1. MnWB4 in P21/m: SevenNet-l3i5 (machine-learned potential) ΔH_mix relative to MnB2 (R-3m) and WB2 (R-3m) -27.57 meV per atom